Computed values

[HSE] In3Al3P2As4 (space group P3m1), +1.5% biaxial (0001) strain at constant perpendicular cell length: calculated band-gap energy = 1.25 eV
[r2SCAN+D3(BJ)-ATM] C3H20N4O10 (space group Fmm2), at p = 3 GPa: CBM effective mass = 0.64 m_0
[r²SCAN] Ti4N2O5 (space group I4cm), on the lattice of Zr4N2O5: CBM effective mass = 4.73 m_0
[PBEsol+DMFT] TiRhAuSn (space group F-43m): largest persistent d-electron local moment in the paramagnet = 0.195 Bohr magnetons, largest equal-time local magnetic moment of any d shell = 1.609 Bohr magnetons, m*/m_band = 1.193
[r²SCAN] CaCd5Se6 (space group C2/m): E_f = -0.92 eV/atom
[r²SCAN] Cs2SnBrCl3I2 (space group Cm): CBM effective mass = 0.44 m_0
[BEEF-vdW] Ga4Sb3N (space group Pm-3m): V/N = 22.3 Å^3/atom
[BLYP] Pb3Sn2SSe4 (space group R3m), ε_biax = -4.5% in the (0001) plane: calculated band-gap energy = 0.00 eV
[r2SCAN-L] Si3C2Sn (space group P3m1): density of states within about 0.4 eV of the Fermi energy = 0.109 states/eV per atom
[HSE] W3CrO12 (space group Cm), at 15 GPa: calculated minimum direct band gap = 2.197 eV
[optB88-vdW] Cs2PtF6 (space group P-3m1), [1-100], [11-20] shear strain component = +2.25%: calculated band-gap energy = 2.51 eV
[PET-OMAD-S (machine-learned potential)] YLuC3N6 (space group Cm): polycrystalline shear modulus in the Voigt-Reuss-Hill approximation = 36.85 GPa, Young's modulus E in the Hill approximation = 98.47 GPa, ν_VRH = 0.336, longitudinal wave speed c_L in a polycrystal = 5.591 km s⁻¹, S-wave velocity of the polycrystalline material = 2.778 km s⁻¹, θ_D from the mean sound velocity = 403.9 K